Calculated properties

At the r²SCAN+rVV10 level, the (001) facet of K$_2$CuV$_2$O$_7$ [P$\bar{4}$2$_1$m, tetragonal] shows a VBM depth below vacuum of 4.14 eV.

At the HSE06 level, VBO$_4$ [P$\bar{4}$3n, cubic] shows a theoretical minimum direct energy gap of 4.45 eV.